First-principles data

compound  space group  functional  real part of the dielectric constant at a wavelength of 633 nm  imaginary part of the dielectric constant at a wavelength of 633 nm
TiPd8Zn2  No. 12  r2SCAN meta-GGA  -9.7  32
Y5RhSe4  I4/mmm  r2SCAN meta-GGA  0.26  5.3
Th7Os3  No. 186  r2SCAN meta-GGA  -9.2  26
Ca8PtZn2  No. 12  r2SCAN meta-GGA  -7.1  8.8
Sr2RhPdN  No. 123  r2SCAN meta-GGA  0.80  12
Ba2PdPt3Bi4  P-4m2  r²SCAN+rVV10  -1.7  10
SrAuGa3  No. 107  r2SCAN meta-GGA  -13  15
Sc3S4  No. 12  r2SCAN meta-GGA  3.9  0.78